Calculated properties

With HISS, we obtain for K2PbBiSb (Ima2) a formation energy referenced to the Ibam phases of K$_{2}$PbSb$_{2}$ and K$_{2}$PbBi$_{2}$ of 1.124 meV atom⁻¹.
With rev-vdW-DF2+SOC, we obtain for CrGe (P2$_{1}$3, cubic) (under biaxial strain of +1.5% in the (001) plane, other dimensions fixed) a density of states within about 0.2 eV of the Fermi energy of 1.022 states/eV per atom, a maximum local spin moment of 1.089 μB and a maximum on-site orbital magnetic moment (absolute value) of 0.004 μB.
With MACE-MPA-0 (machine-learned potential), we obtain for CuPdEu$_{2}$P$_{2}$ (P$\bar{6}$m2, hexagonal) (remark: without LO-TO splitting) a highest-frequency Γ mode without LO–TO splitting of 289 cm^-1.
Calculations on CdSr$_{2}$O$_{3}$ (Immm, orthorhombic) with DFT-r2SCAN yield a unit-cell parameter a of 3.536 Å, a lattice parameter b of 5.059 Å, a cell length c of 10.51 Å, a theoretical density of 5.928 g/cm^3 and a nearest-neighbor distance averaged over all atoms of 2.443 Å.
With DFT-PBEsol, we obtain for Co$_{7}$Ge (Fm$\bar{3}$m, cubic) a C$_{44}$ of 132.9 GPa, a maximum local spin moment of 1.582 μB, a Hill-averaged Poisson ratio of 0.328, a speed of sound (longitudinal, polycrystalline) of 6.143 km s⁻¹, a transverse sound velocity v$_{t}$ of the polycrystalline aggregate of 3.108 km s⁻¹ and a Debye temperature Θ$_{D}$ from the average sound velocity of 471.5 K.
Calculations on Zn$_{2}$MgLa (Amm2, orthorhombic) with DFT-r2SCAN yield a volume per atom of 23.5 Å^3/atom.
With DFT-PBEsol, we obtain for Pt$_{6}$Ge$_{2}$S (P$\bar{6}$2m, hexagonal) (remark: without LO-TO splitting) a highest-frequency Γ mode without LO–TO splitting of 255 cm^-1.
Calculations on Pt$_{2}$TiS$_{3}$Se$_{3}$ (Cm, monoclinic) with HSE06+D3(BJ) yield a computed direct band gap of 0.891 eV and a direction-averaged hole mass m$_{h}$ (harmonic mean) of 0.646 mₑ.
With DFT-r2SCAN, we obtain for VCr3B8 (P6/mmm) a volume per atom of 7.8 Å^3/atom.
With PET-MAD-S 1.6 (machine-learned potential), we obtain for Bi2O2S (Pnnm) (-0.5% uniaxial strain along [001]) a volume per atom of 17.9 Å^3/atom.
With DFT-r2SCAN, we obtain for ordered CaZnSe$_{0.5}$Te$_{1.5}$ (Cm, monoclinic) an electron effective mass m* of 0.27 mₑ.
Calculations on CuPt$_{2}$Ge (Cmmm, orthorhombic) with DFT-r2SCAN yield a Hill-averaged Poisson ratio of 0.421, a speed of sound (longitudinal, polycrystalline) of 3.976 km s⁻¹, a transverse sound velocity v$_{t}$ of the polycrystalline aggregate of 1.465 km s⁻¹ and a Debye temperature Θ$_{D}$ from the average sound velocity of 204.1 K.
Calculations on MoW$_{4}$Nb (C2/m, monoclinic) (pressurized to 6 GPa) with DFT-r2SCAN yield a unit-cell parameter a of 9.484 Å, a lattice parameter b of 4.478 Å, a cell length c of 5.467 Å, a theoretical density of 16.17 g/cm^3, a nearest-neighbor distance averaged over all atoms of 2.729 Å and a minimum first-shell coordination distance d$_{min}$ of Nb of 2.733 Å.
With DFT-PBEsol, we obtain for YNiSb (F-43m) (-3.6% biaxial strain in the (001) plane) (remark: without LO-TO splitting) a highest-frequency Γ mode without LO–TO splitting of 232 cm^-1.
With PBEsol+DMFT, we obtain for ZnNiTe (P4/nmm, tetragonal) a largest paramagnetic-state d-shell local moment at long times of 0.017 μB, an instantaneous d-shell moment (maximum over sites) of 0.877 μB and a ratio of the quasiparticle effective mass to the band mass of 1.183.
Calculations on YSF (P4/nmm) with DFT-PBEsol yield a computed direct band gap of 2.059 eV.
Calculations on Ni$_{5}$Co (P$\bar{6}$m2, hexagonal) with PET-OMat-S (machine-learned potential) yield a wavenumber of the lowest-lying optical phonon at the Brillouin zone centre (negative if imaginary) of 67.97 cm^-1.
Calculations on HfZrTiN3 (P-3m1) with DFT-HSE06 yield a computed E$_{g}$ of 0.00 eV.
With DFT-PBEsol, we obtain for ordered Mg$_{0.2}$Cd$_{0.8}$Se (I$\bar{4}$m2, tetragonal) a direction-averaged hole mass m$_{h}$ (harmonic mean) of 0.221 mₑ, a modulus of rigidity (Hill average) of 15.23 GPa, a Young's modulus E in the Hill approximation of 41.56 GPa, a C$_{11}$ of 77.00 GPa and a C$_{12}$ of 32.29 GPa.
With DFT-PBEsol, we obtain for V$_{2}$CaO$_{6}$ (C2/m, monoclinic) (remark: doubtful) a wavenumber of the lowest-lying optical phonon at the Brillouin zone centre (negative if imaginary) of 85.30 cm^-1.
Calculations on ordered ScPt$_{2}$Zn$_{0.5}$Cd$_{0.5}$ (Cmmm, orthorhombic) with optB86b-vdW (remark: doubtful: it includes the strain energy of another functional's geometry) yield a formation energy referenced to the I4/mmm phases of ScPt$_{2}$Zn and ScPt$_{2}$Cd of 8.252 meV atom⁻¹.
Calculations on ZnFe$_{3}$ (Cmmm, orthorhombic) with TM (remark: doubtful) yield a computed E$_{g}$ of 0.00 eV.
With PET-OMAD-S+D3(BJ) (machine-learned potential), we obtain for B1 AlN (-3% biaxial strain parallel to (110)) a Tr(κ$_{L}$)/3 at 300 K of 154.9 W/(m·K) and a mean phonon thermal conductivity κ$_{ph}$ at 300 K, excluding phonon-isotope scattering of 155.2 W/(m·K). As measured, unstrained AlN (wurtzite, P63mc) has a thermal conductivity of 2.85 W/(cm K), or 285 W/(m K) (300 K, highest measured value).
Calculations on Au$_{5}$PtY$_{4}$Ca$_{2}$ (I4/mmm, tetragonal) with DFT-r2SCAN yield a density of states within about 0.4 eV of the Fermi energy of 0.555 states/eV per atom, a maximum zone-centre vibrational frequency of the computational cell of 195.8 cm^-1 and a formation energy referenced to the P4/mmm phases of CaY$_{2}$Au$_{3}$ and CaY$_{2}$Pt$_{3}$ of -4.941 meV atom⁻¹.